Q: What does PBEsol+DMFT at 600 K with U = 6.6 eV and a fixed double counting give for LaCo2As2 (I4/mmm) (u: 6.6, double counting: fixed, kelvin: 600)?
A: The minimum of the magnetic-ion character at the VBM and at the CBM (DMFT, 0 if gapless or if the gap is set by a wide band) is 0.0 %.

Q: What does PBEsol+DMFT at 600 K with a fixed double counting give for Fe1 K1 P1 (No. 129) (double counting: fixed, kelvin: 600)?
A: The minimum of the magnetic-ion character at the VBM and at the CBM (DMFT, 0 if gapless or if the gap is set by a wide band) is 0.0 %.